First-principles data

Calculations on V_O–2Cl complex near the interface of a-SiO$_{2}$ on a-InGaZnO$_{4}$ (within non-crystalline InGaZnO$_{4}$, 1.3 Å from interface no. 1) with hybrid DFT (HSE06) (remark: one site in one model; a lower structure may be missing; includes a wider rearrangement of the stack; not checked against measurements) yield a total detachment energy of 2 Cl to free atoms at unchanged charge state +2 of 1.99 eV, an energy required to remove 2 Cl as free atoms, with E$_{F}$ at the VBM of amorphous InGaZnO$_{4}$ of 1.99 eV and an E$_{bind}$(2 Cl) referenced to free atoms, positive for binding, at E$_{F}$ = midgap of a-InGaZnO$_{4}$ of 1.99 eV.